Computed values

- HfNi2Pt (space group P4/mmm, tetragonal): r2SCAN meta-GGA shear modulus G 103 GPa, elastic modulus (E) 266 GPa, Poisson coefficient 0.29, ρ 14.7 g/cm^3, K 215 GPa, universal anisotropic index 0.18